[DFT (LDA)] ordered GaAs0.25Sb0.75 (R3m, rhombohedral): volume = 26.4 Å³/atom
[PET-MAD-S 1.6 (machine-learned potential)] PdAl2 (Fm-3m, cubic): volume = 17.3 Å³/atom
[MACE-MPA-0 (machine-learned potential)] ScRuNiIn (F-43m, cubic): volume = 16.2 Å³/atom
[DFT-r2SCAN] GaAlNAs (P2221), +2% biaxial strain in the (010) plane: volume = 16.3 Å³/atom